La2 O3 Y1 (C2/m)
functional: r2SCAN+rVV10
formation energy: -3.16 eV/atom

Sr3LaCo2O8 (Amm2)
functional: r2SCAN+U
formation energy: -2.51 eV/atom

Eu4Sb2O (I4/mmm)
functional: r²SCAN
formation energy: -1.81 eV/atom

Ga1 La1 O1 S2 (Pbcm)
functional: r²SCAN
formation energy: -2.15 eV/atom